Simulation summary

HSE06 ΔSCF on r²SCAN+rVV10 geometries predicts that a surface Hf atom (bonded to 4 O, and to Cl of the adsorbate; 0.8 Å below the adsorbate-free surface's top heavy atom) beside reacted HCl (split into Cl (on Hf) and H (on O)) on clean monoclinic HfO2(001) slab (coverage 0.95 per nm²) (remark: its lab check passed, but had no case like this; the surface is metastable, as it has a lower form; its calibration, in a metal, may not carry over; other products may be lower; less sure for a transition metal in a compound) has a core-level Hf 4f7/2 binding energy (from the vacuum level of the adsorbate-free surface, calibrated to one measured line) of 22.06 eV.